Computed values

amorphous In-Ga-Zn oxide (In:Ga:Zn = 2:3:1), O atom (neighbours Ga at 1.85 Å (which has 4 O), Ga at 1.86 Å (4 O), In at 2.13 Å (5 O); 3.92 Å from the defect) at an O vacancy (charge 0; the missing O was bonded to 1 In and 3 Ga; nearest metals In at 1.8 Å, Ga at 2.0 Å, Ga at 2.3 Å, Ga at 2.3 Å and Zn at 3.5 Å), 1 eV broadening, energy scale calibrated to ZnO's measured peak by r²SCAN with half a core hole (remark: such values missed their lab check; a learned potential made the glass) -> O K-edge absorption threshold (taken at a cross-section of 0.25 Mb) 532.70 eV, intensity-weighted mean energy of the O K-edge absorption (528–548 eV) 538.93 eV, energy of the 1st of 2 peaks in the oxygen K-edge X-ray absorption spectrum 536.8 eV, O K-edge XAS peak position (peak 2 of 2) 538.3 eV
aqueous HO$_{2}$⁻ oxidizing the Si-Si bond of the silicon model cluster SiH$_{3}$-SiH$_{3}$, extra explicit H2O: 6, etchant: 1 mol/L, reaction type: multistep oxidation by ωB97M-V/SMD//B3LYP-D4 (remark: this method missed its lab check) -> free energy of activation ΔG$_{act}$ (25 °C, max. rise from reactants or any prior minimum) 63.7 kJ mol⁻¹, log10 of the Eyring rate constant per bond (s⁻¹) at 25 °C and 1 M etchant 1.6, Eyring log(k$_{2}$/M⁻¹ s⁻¹) per bond at 25 °C and infinite dilution 1.6
pristine copper (100) substrate, C atom (bonded to H, 2 C and Ru, and to Cu of the surface) of intact adsorbed Ru(EtCp)2, adsorption density 0.99 nm⁻² by r²SCAN on r²SCAN+rVV10 geometries (remark: partly dissociated, with a bond stretched by over 18%) -> ground-state Bader charge of C -0.17 e, net Bader charge of the core-ionized carbon atom, core-hole charge included -1.16 e, adsorbate Bader electron gain in the core-hole state (overstates charge transfer) 0.85
gaseous OtBu, name: tert-butoxyl radical by binary-encounter-Bethe (BEB) theory on G0W0 levels//ωB97X-D3(BJ) (remark: this method missed its lab check) -> peak total electron-impact ionisation cross-section 12.8 Å²
alpha-quartz GeO2 (P3121), Mg on Ge's site, charge +2, spin 2, about C1 symmetry, nucleus: O with 1 Ge at 1.82 Å and 1 Mg at 2.13 Å, 3.07 Å from the atom with the most spin, mean of 3 alike by HSE06 (remark: a lower, rearranged state exists; the ground state is unsure) -> Fermi contact hyperfine coupling a$_{iso}$ of ¹⁷O -12.6 MHz, ¹⁷O dipolar hyperfine coupling T (A∥ = a$_{iso}$ + 2T) -33.6 MHz, oxygen-17 quadrupole coupling constant (QCC) -14.4 MHz, nuclear quadrupole coupling asymmetry η 0.69, net spin within the atom's Voronoi cell 0.924 electrons, N$_{s}$↑ − N$_{s}$↓ in the atom's PAW sphere 0.013 electrons
amorphous In-Ga oxide (In:Ga = 3:1), O atom (bonded to 1 In and 2 Ga; 2.85 Å from the defect) at an O vacancy holding two H (charge +2; as one H on metal and a hydroxyl; the missing O was bonded to 2 In and 2 Ga; nearest metals Ga at 1.8 Å, In at 2.4 Å, Ga at 2.4 Å, In at 2.4 Å and Ga at 3.4 Å) by r2SCAN (remark: not checked against measurements; a learned potential made the glass; without the cell's charged background, about 0.2 eV higher per unit of positive charge; with the core hole its sign may differ) -> initial-state O 1s core-level shift (CLS) from the mean O binding energy in the defect-free film -0.09 eV, initial-state O 1s core-level shift (CLS) from the same atom's binding energy in the pristine structure -0.18 eV
zinc-blende AlAs, V$_{\mathrm{Al}}$-Si$_{\mathrm{Al}}$, charge -2, atom: As with 1 Si at 2.33 Å and 2 Al at 2.46 Å, 2.3 Å from the defect by HSE06 ΔSCF on r²SCAN geometries (remark: such values missed their lab check; one k-point can split like atoms by about 0.3 eV) -> As 3d core-level binding energy shift from the defect-free crystal -0.88 eV
bare W(110), band of the skeletal bend at C bonded to three C and Ru (the 2nd highest in wavenumber of 3 such; 2 modes per cell) at the reacting site after the step Ru(dmbd)(CO)3 → Ru(dmbd)(CO)2* + CO* (dmbd = 2,3-dimethylbutadiene), 1.1 nm² cell by r²SCAN+rVV10 (remark: the product may have lower forms) -> participation of the named motion in the band 36 %
adsorbate-free rutile-type TiO$_{2}$(110), ligand transfer O* + SiF4 → O-SiF3* + F*, which hands F to a top Ti atom (originally bonded to 5 O), surface area of 1.15 nm² per cell by r²SCAN+rVV10 (remark: not checked against measurements; sensitive to the slab's thickness) -> reactant adsorption energy before reaction (negative means binding) -0.71 eV, energy of the product relative to the separated reactants -1.62 eV
C (Fd$\bar{3}$m, #227), interstitial C in the core of the full 60° dislocation, Burgers vector 1/2⟨110⟩, line along ⟨110⟩, glide plane (111), core structure: glide set, with a 5/7 ring and its core atoms paired along the line, one defect per 10.1 Å of line by r2SCAN -> relaxation volume in the bulk, charge state 0 10.9 Å^3
Si dangling bond back-bonded to two Si and one O near the HfO$_{2}$/Si(001) interface, 0.6 Å into the Si from interface 2, the lower (001) face of Si against HfO2, total charge 0, reaction: among the atoms of Si-F + H2O, a step that breaks Si-F, Hf-O, O-Hf, Hf-O and O-H and forms Si-O, O-Hf, O-H, Hf-F and Hf-O by HSE06 (remark: one path at one site in one model; a more direct path may be much lower; an end point may not be fully relaxed; more than one step, with one saddle converged; not checked against measurements) -> ΔE‡ (forward) 1.83 eV
MgO (Fm$\bar{3}$m, #225), Hg$_{\mathrm{Mg}}$, charge -1, spin 1/2, about Oh symmetry, nucleus: Mg with 6 O at 2.10 to 2.13 Å, 2.97 Å from the atom with the most spin, mean of 12 alike by DD-PBE0 on HSE06 geometries (remark: the isotropic part lacks core polarization) -> isotropic part of the ²⁵Mg hyperfine tensor -1.11 MHz, anisotropic ²⁵Mg hyperfine coupling constant b (A∥ = a + 2b) -0.12 MHz
HfN (Fm$\bar{3}$m, #225), suspended (110)-oriented film, 0.64 nm in thickness,, 4-atomic-layer-thick film by PBEsol on rescaled r²SCAN geometries (remark: functionals differ widely on its moments; a lower magnetic state may have been missed) -> N(E$_{F}$) 0.476 states/(eV atom)
amorphous InGaO_x (In/Ga = 2/1), O vacancy (charge +1; the missing O was bonded to 2 In and 1 Ga; nearest metals In at 2.0 Å, Ga at 2.0 Å, In at 2.0 Å, In at 3.5 Å and In at 3.9 Å) by LAK on r²SCAN geometries (remark: not checked against measurements; a learned potential made the glass; the structure isn't a minimum in HSE06; it may ionize in a larger cell; this form is never the stable one in HSE06) -> standard deviation σ of the entire In, Ga and H hyperfine pattern in ESR 260.3 mT, standard deviation σ of the entire In, Ga and H hyperfine pattern in ESR after removing the nucleus with the largest contribution 163.3 mT, spin delocalization (participation ratio, fraction of the ~180-atom cell) 0.065
amorphous In-Ga-Zn oxide (In:Ga:Zn = 3:2:1), Zn atom (neighbours O at 1.93, 1.97, 1.99 and 2.06 Å; nearest metal Ga at 3.10 Å), defect-free, quenched sample 8 by HSE06 ΔSCF on r²SCAN geometries (remark: not checked against measurements; a learned potential made the glass) -> zinc 2p core-level binding energy minus its mean value in the film without defects 0.06 eV
ordered Ga$_{0.75}$Al$_{0.25}$P (P$\bar{4}$3m, #215), Mn$_{\mathrm{i}}$, atomically ordered alloy by HSE06 -> shortest Mn–P separation, defect charge +2 2.41 Å, shortest Mn–P separation, defect charge +1 2.39 Å, shortest Mn–P separation, defect charge 0 2.39 Å